TiCa3O5 (space group Pnma, no. 62) | r²SCAN | volume: 15 Å³/atom
BiFe12O19 (space group Cmcm) | r2SCAN+U | volume: 11 Å³/atom